{"compound": "a-InGaZnO4 model prepared by cooling at 270 K/ps", "system": "O atom (neighbours Ga at 1.86 Å (which has 4 O), Ga at 1.93 Å (3 O), Zn at 2.06 Å (5 O), In at 2.51 Å (5 O); 2.58 Å from the defect) at an O vacancy holding one H (charge +1; as H on metal; the missing O was bonded to 2 In, 1 Ga and 1 Zn; nearest metals Ga at 1.8 Å, Zn at 2.2 Å, In at 2.6 Å, In at 2.8 Å and Ga at 3.3 Å)", "method": "LAK ΔSCF on r2SCAN geometries", "remark": "not checked against measurements; a learned potential made the glass; without the cell's charged background, about 0.2 eV higher per unit of positive charge", "O 1s core-level shift (CLS) from the mean O binding energy in the pristine film [eV]": 0.41}